Calculated properties

DFT (LDA) predicts that Al4MoTi (space group P2/c) has a density of states within about 0.4 eV of the Fermi level of 0.659 states/eV per atom. AM05 predicts that Co7CuO8 (space group R-3m) (cell parameters taken from LiCo7O8) (remark: doubtful) has a density of states within about 0.4 eV of the Fermi level of 1.143 states/eV per atom and a spin polarisation near the Fermi level of -3.60 %. DFT-PBE predicts that Ge2Si5C5 (space group Cm) (under 8 GPa pressure) (remark: doubtful: the cells may differ in a second way, such as a distortion that only some of them made, so their differences needn't come from the stated change) has a density of states within about 0.4 eV of the Fermi level of 0.270 states/eV per atom. rVV10 gives FeTaSe4 (space group P-6m2) (spins ferromagnetic) a density of states within about 0.4 eV of the Fermi level of 0.646 states/eV per atom, a spin polarisation near the Fermi level of -11.13 % and a largest spin moment on one atom of 1.753 μB. AM05 gives CrZrMoN3 (space group P3m1) (cell parameters taken from HfZrCrN3) a density of states within about 0.4 eV of the Fermi level of 0.506 states/eV per atom and a largest spin moment on one atom of 2.552 μB. DFT-PBEsol gives InS (space group Fm-3m) a density of states within about 0.4 eV of the Fermi level of 0.439 states/eV per atom. DFT (r2SCAN) gives Ru8Nb4TaTi3 (space group P4mm) (ε_biax = +0.5% in the (100) plane) a density of states within about 0.4 eV of the Fermi level of 0.711 states/eV per atom and a mean in-plane stress, positive in tension of 2.218 GPa. r2SCAN+SOC gives Hf2Zr3VN6 (space group C2) (+3% uniaxial strain along [010], other dimensions held) a density of states within about 0.4 eV of the Fermi level of 0.359 states/eV per atom. WC predicts that InAuO (space group P4222) has a density of states within about 0.4 eV of the Fermi level of 0.240 states/eV per atom. PW91 gives Ti6SeS5 (space group P-6m2) (ε_biax = +1.5% in the (0001) plane) a density of states within about 0.4 eV of the Fermi level of 0.640 states/eV per atom. DFT (LDA) predicts that WTa3S8 (space group Imm2) has a density of states within about 0.4 eV of the Fermi level of 0.506 states/eV per atom. optB88-vdW predicts that TiTa2Hf2Se10 (space group P3m1) has a density of states within about 0.4 eV of the Fermi level of 0.349 states/eV per atom.